[HSE06] hexagonal manganese platinum germanide (MnPtGe) in No. 194: computed VBM–CBM gap = 0.00 eV
[PET-OMat-S (machine-learned potential)] cubic tin silicide (SnSi₂) in No. 225: volume = 23.9 Å^3/atom
[PBEsol] hexagonal barium sulfide (BaS) in No. 194: computed VBM–CBM gap = 1.79 eV [measured: BaS (NaCl type, Fm-3m): band gap 3.81 eV (single crystal, 2 K, indirect, X conduction band to Γ valence band)]
[AK13] MgAsP in C222: median optical excitation energy = 5.085 eV
[r2SCAN] Pb4ZnS2Se3 in R-3m: directionally averaged hole effective mass (harmonic mean) = 0.157 m0
[HSE06] AgNaIn2Te4 in Amm2: computed VBM–CBM gap = 0.94 eV
[MACE-MPA-0 (machine-learned potential)] orthorhombic intermetallic Co₆PdNi in No. 25: bulk modulus B = 194 GPa
[r2SCAN] tetragonal intermetallic TaNbAu₆Zn₄ in No. 123, P = 5 GPa: a = 2.931 angstrom, lattice parameter c = 44.06 angstrom, ρ_calc = 15.06 g cm⁻³, ⟨dNN⟩ = 2.745 angstrom, minimum first-shell distance around Au = 2.716 angstrom, maximum distance from Au to its first-shell neighbors = 2.931 angstrom
[PBEsol+D3(BJ)] tetragonal CuSrSeF in No. 129, +1.5% (001) biaxial strain (remark: doubtful): directionally averaged hole effective mass (harmonic mean) = 0.625 m0
[optB88-vdW] A15 V3Au in Pm-3n, -0.75% biaxial strain in the (111) plane: computed VBM–CBM gap = 0.00 eV [measured: unstrained V3Au (A15, Pm-3n): band gap 0 eV (a metal, no gap)]
[vdW-DF-C09] hexagonal LaFCl₂ in No. 194, -0.8% (0001) biaxial strain: computed VBM–CBM gap = 4.07 eV
[r2SCAN] orthorhombic Cu₂GeSe₂Te in No. 44: a = 4.068 angstrom, lattice constant b = 11.94 angstrom, lattice parameter c = 5.732 angstrom, ρ_calc = 5.791 g cm⁻³, ⟨dNN⟩ = 2.426 angstrom
[r2SCAN] hexagonal scandium phosphide (ScP) in No. 194: bulk modulus B = 101 GPa
[PBEsol] triclinic VMnLi₄As₃O₁₂ in No. 1: bulk modulus B = 75 GPa
[PBEsol] MnFe5PtCo in Amm2, at 5 GPa: volume = 11.5 Å^3/atom
[PBEsol] monoclinic intermetallic FeCoMn₄ in No. 11 (remark: doubtful): density of electronic states g(E) within roughly 0.4 eV on either side of the Fermi level = 1.227 states/eV per atom, spin polarization P close to the Fermi level = 9.37 %, largest atomic spin magnetic moment = 1.496 Bohr magnetons